DFT results

Crystal  Space group  Case  Method  Result
Rh4Ni  R-3m, #166  -  DFT-PBEsol  net moment 0.1 μB/atom
Al8Si  I4/mmm, #139  (101) surface, d_slab = 3.6 Å  DFT-HSE06  computed band gap 0.0 eV
trivanadium tetrasulfide  P63/m, #176  -  DFT-HSE06  computed band gap 0.0 eV
YSc4  I4/mmm, #139  (110) surface, d_slab = 7.0 Å  DFT-r2SCAN  density of states within about 0.2 eV of the Fermi level 2.349 states/eV per atom